1. WTa6C7(100) surface in C2/m, #12, thickness t = 9.8 Å: HLE17 density of states within about 0.2 eV of the Fermi level 0.399 states/eV per atom
2. NiPd4(101) surface in I4/mmm, #139, thickness t = 8.1 Å: r2SCAN (remark: doubtful: two programs disagree under PBEsol) density of states within about 0.2 eV of the Fermi level 0.988 states/eV per atom, largest spin moment on one atom 1.195 μB
3. MoNi2 in I4/mmm, (001) surface, 21.5 Å film: LDA density of states within about 0.2 eV of the Fermi level 1.044 states/eV per atom
4. Zn2Ni3Ti(10-10) surface in P-3m1, #164, thickness t = 10.6 Å: PBEsol density of states within about 0.2 eV of the Fermi level 0.706 states/eV per atom
5. WPd2 in Immm, (100) surface, 5.5 Å film: r2SCAN density of states within about 0.2 eV of the Fermi level 0.482 states/eV per atom
6. Mg4Ag5Zn, (110) film, about 9 Å thick, with Cd for the outermost Mg: PBEsol (remark: doubtful) density of states within about 0.2 eV of the Fermi level 0.288 states/eV per atom
7. HgAsP in P3m1, #156: PBEsol density of states within about 0.2 eV of the Fermi level 0.164 states/eV per atom, mean Fermi velocity 6.367 10⁵ m/s, shear modulus (Hill average) 9.42 GPa, Young's modulus (Hill average) 24.13 GPa, elastic constant C11 91.98 GPa, elastic constant C12 21.90 GPa
8. AgCu7 in P4/mmm, (110) surface, 7.4 Å film: LDA (remark: doubtful) density of states within about 0.2 eV of the Fermi level 0.373 states/eV per atom